crystal & case & theory & remark & result \\
\hline
protonolysis reaction MoCl4(g) + HI(g) → MoCl3I(g) + HCl(g) & - & transition-state theory with Eckart tunneling on CCSD(T)//ωB97X-D3(BJ) & the same calculation in ωB97M-V missed its lab check on rates; its basis overbinds saddles with such heavy atoms, so the barrier is probably too low & common logarithm of the high-pressure limiting rate coefficient in cm³ molecule⁻¹ s⁻¹ at 100 °C -19.9; common logarithm of the high-pressure limiting rate coefficient in cm³ molecule⁻¹ s⁻¹ at 200 °C -18.3; common logarithm of the high-pressure limiting rate coefficient in cm³ molecule⁻¹ s⁻¹ at 300 °C -17.3; common logarithm of the high-pressure limiting rate coefficient in cm³ molecule⁻¹ s⁻¹ at 400 °C -16.5 \\
a-InGaZnO (In:Ga:Zn = 2:2:1) & O atom (bonded to 2 In and 1 Ga at 1.86 to 2.20 Å), quenched structure 7, no defects & DFT-r2SCAN & such values missed their lab check; a learned potential made the glass & oxygen-17 quadrupolar coupling C_Q 5.05 MHz; η_Q 0.62 \\
the gas-phase dissociative ionization e⁻ + ZrCl(OEt) → ZrCl + OEt⁺ (rearranged) + 2 e⁻ & - & r2SCAN-D4//ωB97X-D3(BJ) & not checked against measurements; a ground state's spin is unsure & minimum energy thermochemically required for the reaction at 0 K 11.42 eV \\
InGaZnO4 in a low-density amorphous state at 5.24 g/cm³ & Ga atom (bonded to 4 O; 3.50 Å from the defect) at an O vacancy holding one H (charge -1; as H on metal; the missing O was bonded to 2 In and 1 Ga; nearest metals In at 1.6 Å, In at 2.0 Å, In at 2.9 Å, In at 3.5 Å and Ga at 3.5 Å) & LAK on r2SCAN geometries & such values missed their lab check; a learned potential made the glass; metals trap two of the electrons, and in HSE06 such forms are almost never as stable as charge +1 & ⁷¹Ga C_Q -16.2 MHz \\
α-cristobalite SiO2(101) with single silanols (one OH per surface Si) at 4.9 per nm² & reaction O-MoCl4* + H2 → O-MoHCl3* + HCl (co-reactant's ligand exchange; following O-H* + MoCl5 → O-MoCl4* + HCl; the grafted Mo is bonded to one O of the surface), 1.63 nm² surface cell & HSE06-D3(BJ)//r2SCAN+rVV10 with a CCSD(T) cluster correction & r2SCAN+rVV10 missed its lab check on barriers & overall barrier height, largest energy difference between any state and a later, higher one, counting desorption 0.75 eV \\
amorphous In-Ga-Zn oxide (In:Ga:Zn = 10:1:1) & O atom (bonded to 3 In and 1 Zn; 2.77 Å from the defect) at an O vacancy holding two H (charge 0; as two H on metals; the missing O was bonded to 3 In and 1 Zn; nearest metals In at 2.1 Å, In at 2.2 Å, Zn at 2.3 Å, In at 3.1 Å and In at 3.2 Å) & DFT-r2SCAN & such values missed their lab check; a learned potential made the glass & oxygen-17 quadrupolar coupling C_Q 3.81 MHz; η_Q 0.71 \\
C2H4* → 2 CH2* on Ru(10-15) & - & harmonic transition-state theory on r2SCAN+rVV10//rev-vdW-DF2 & the same calculation in rev-vdW-DF2 missed its lab check on barriers & log10 of the rate constant of the forward reaction in s⁻¹ at 200 °C 1.7; log10 of the rate constant of the forward reaction in s⁻¹ at 300 °C 3.8; log10 of the rate constant of the forward reaction in s⁻¹ at 400 °C 5.3; 300 °C reverse rate constant per site at unit coverages, log10(k/s⁻¹) 2.7; log10 γ at 300 °C, γ = reaction probability per gas-surface collision 0.0 \\
orthorhombic antipolar ZrO2 (space group No. 61, Pbca) containing barium on 3.12% of its cation sites and charge-balancing oxygen vacancies on 1.56% of its O sites & ε_xx = ε_yy = 0% referred to the polar phase's (111) plane, this phase's own lowest-energy orientation, one SQS realization, Zr31BaO63 & DFT (LDA) & not checked against measurements & shortest lattice parameter of the pseudocubic cell 5.003 Å; middle pseudocubic lattice parameter 5.065 Å; pseudocubic long-axis length 5.232 Å \\
adsorbed WOCl4 on clean TiN(100) & adsorbed without dissociation, 0.86/nm² & r2SCAN+rVV10 & this method missed its lab check & adsorption energy, defined as E(adsorbate/surface) − E(surface) − E(free adsorbate) -5.09 eV \\
amorphous Si2N2O network & one N2 molecule, one cell's bottleneck, ring atoms: 6 Si + 5 N + 1 O, center to nearest atom of undisturbed glass: 1.88 Å, shortest contact: N–O 2.18 Å & r2SCAN+rVV10 & not checked against measurements; a learned potential made the glass; for the intact gas, which may also react with the glass & E_a for permeation (highest transition state on the easiest route through the glass vs. the free gas) 3.22 eV; energy barrier for diffusion along the easiest path through the glass (highest point minus lowest-energy site) 3.56 eV; zero-point vibrational energy correction to the permeation barrier height 0.07 eV \\
CdI2-type CoBr2 & - & rev-vdW-DF2 & not checked against measurements; open d shells are described poorly without a U & E_f (from solid Co and Br₂ gas) -0.5 eV/atom \\
gas-phase ion-pair formation e⁻ + InMe(OEt) → InMe⁺ + OEt⁻ + e⁻ & - & r2SCAN-D4//ωB97X-D3(BJ) & not checked against measurements & minimum energy thermochemically required for the reaction at 0 K 7.64 eV \\
CrB-type HfAl & - & TASK & not checked against measurements & total Fermi surface area, summed over both spins 24.2 Å⁻²; Fermi velocity averaged over the Fermi surface 6.62 ×10⁵ m/s; N(E_F) 0.461 states/(eV atom) \\
polar orthorhombic (Pca21) HfO2 with Y on 6.25% of the cation sites and compensating vacancies on 1.56% of the O sites & coherently strained (001) film, +3% biaxial, disorder represented by one Hf30Y2O63 quasirandom cell, single ferroelectric domain, 1-axis long, 3-axis parallel to the fluorite-referenced polarization & DFT-PBEsol & not checked against measurements & stress-form piezoelectric constant (e33) -2.51 C/m²; stress-form piezoelectric constant (e31) -4.24 C/m²; stress-form piezoelectric constant (e32) -2.31 C/m²; stress-form piezoelectric constant (e15) -0.84 C/m²; stress-form piezoelectric constant (e24) 0.24 C/m² \\
Re on Ta's site in amorphous Ta36Si14N50 & mean over sites & RPBE on r2SCAN geometries & not checked against measurements; a learned potential made the glass; the electronic state varies in some hops; only 1 site gave a value; sites were chosen for an easy hop of the host's atom & E_m into a neighbouring V_Ta 1.70 eV; Q − Q_self for the vacancy hop, with Ta as the self-diffusing atom (barrier difference less binding) 1.75 eV \\
gaseous V(NtBu)(NH2)3 & - & PBE0-D3(BJ) & - & min. d(V-N) (central atom–ligand) 1.610 Å; largest V-N separation between central V and a ligand N 1.852 Å; intrinsic atomic orbital charge on the central V 1.28 e; net atomic charge of the central vanadium atom by Bader partitioning 2.07 e \\
the reaction H2* → 2 H* on Si-terminated tetragonal MoSi2(112) precovered with 14.5 O per nm² & 1.24 nm² cell & rev-vdW-DF2 & not checked against measurements; the surface itself rearranges; the layer has a lower arrangement that the search missed; may include a further rebuilding of the surface & reaction energy with each species adsorbed separately -1.08 eV \\
ZnO & K-for-Zn substitution, minimum-energy configuration at every charge state & HSEsol & not checked against measurements & acceptor ionization energy (0/-) 0.28 eV; shift per unit pressure of the (0/-1) defect level measured from the valence band edge, E_T − E_V -11 meV/GPa; pressure derivative of the (0/-1) level depth below the conduction-band minimum 26 meV/GPa \\
Ge(001)-(2×1) with all other surface sites capped by H & reaction Ge2H6(g) → Ge2H5* + H* (dissociative adsorption) at the two atoms of one dimer (bare Ge and bare Ge), 2.56 nm² surface cell & r2SCAN+rVV10 & - & change in activation energy on including ZPE, with the adsorbed state as the initial state -0.04 eV; ZPE correction to the apparent activation barrier, measured from the separated reactants -0.03 eV; zero-point energy correction to the adsorption energy before reaction 0.01 eV; zero-point vibrational contribution to the energy of reaction, with the separated reactants as the zero of energy and the product as the final state 0.03 eV \\
adsorbate-free (111) surface of CoSi2 with Si/Co/Si as its top three atomic layers & N atom (bonded to 2 C and Sn, and to Si of the surface; N-C 1.46 to 1.47 Å, N-Sn 2.46 Å, N-surface Si 1.86 Å; one of 2 alike) of intact adsorbed Sn(NMe2)4, θ = 0.91 nm⁻² & PBEsol ΔSCF on r2SCAN+rVV10 geometries & its lab check passed, but had no case like this; partly dissociated, with a bond stretched by over 18%; at best metastable, as a reacted form is lower & Fermi-referenced N 1s XPS binding energy calibrated to a single measured peak 398.69 eV \\
clean Si(001)-(2×1) & reaction AsH3(g) → AsH2* + H* (dissociative adsorption) at the two atoms of one dimer (bare Ge and bare Ge), 2.36 nm² surface cell & r2SCAN+rVV10 & - & ZPE correction to the apparent activation barrier, measured from the separated reactants -0.03 eV; zero-point vibrational contribution to the energy of reaction, with the separated reactants as the zero of energy and the product as the final state 0.05 eV \\
gas-phase dissociative ionization e⁻ + InCl2(SMe) → InCl(SMe) + Cl⁺ + 2 e⁻ & - & ωB97M-V//ωB97X-D3(BJ) & not checked against measurements & minimum energy thermochemically required for the reaction at 0 K 16.80 eV \\
Ti substituting for Al at the Σ9 (221)[1-10] symmetric tilt grain boundary in CsCl-type NiAl & substituting for Al 2.2 Å from the boundary plane, one solute atom per 0.74 nm² & DFT-r2SCAN & not checked against measurements & bulk-to-segregation-site energy difference for the solute, substitutional in bulk NiAl as reference (negative = exothermic segregation) -0.53 eV \\
gas-phase dissociation Sn(nBu)Cl2⁻ → Sn(nBu)Cl⁻ + Cl & - & ωB97M-V//ωB97X-D3(BJ) & not checked against measurements & dissociation energy at 0 K 4.45 eV \\